First-principles data

rev-vdW-DF2//r2SCAN+rVV10 gives the etch step F2(g) → F (on a further Si and a further Si) + F (on the site's own Si), with the surface's Si-Si parted (the first reaction of F2 near the Si-Si dimer bond of (*Ge)(*Si)(*SiH)SiH; Ge in place of one of the site's Si neighbours) on Si(100)-(2×1), with one H on each dimer atom (1.18 nm² cell) (remark: not checked against measurements) an adsorption energy before reaction (negative if bound) of -0.11 eV and a reaction energy (from the separated reactants to the product) of -5.75 eV.
HSE06-D3(BJ)//r2SCAN+rVV10 gives the etch step (*O)SiF3 + HF(g) → *OH + SiF4(g) (HF breaking the last Si-O back bond, with a neighbouring group of the surface as the proton's relay; once the site has reacted with 2 HF) on α-cristobalite SiO₂(101) with 4.9 ≡Si-OH per nm² (one OH per surface Si bearing it) (1.63 nm² supercell) (remark: not checked against measurements) an adsorption energy before reaction (negative if bound) of -0.66 eV, a reaction energy (from the separated reactants to the separated products) of -0.07 eV, a reaction energy (from the separated reactants to the separated products, at the best site found) of -0.11 eV, a reaction energy (from the separated reactants to the adsorbed products, before desorption) of -0.40 eV and a desorption energy of the gaseous product of 0.33 eV.